Within r2SCAN+U, AlFeO₃ in R-3 is found to have an incompressibility of 233 GPa.
Within r²SCAN, GaPd₂Sc₂ in C2/c is found to have an incompressibility of 114 GPa.
Within r²SCAN, CuEuP in P6₃/mmc is found to have an incompressibility of 80 GPa.
Ca2GaN in Cmcm was studied in r²SCAN, where its incompressibility equals 51 GPa.
Within r2SCAN+rVV10, C₁₃H₁₀CdFNO₅ in P-1 is found to have an incompressibility of 16 GPa.
Within r²SCAN, Y₄CSe₃ in Cmmm is found to have an incompressibility of 88 GPa.
NiRb₂F₄ in I4/mmm was studied in r2SCAN+U, where its incompressibility equals 48 GPa.
Within r2SCAN+rVV10, C₁₀H₁₃BiCl₂O₂ in P-1 is found to have an incompressibility of 13 GPa.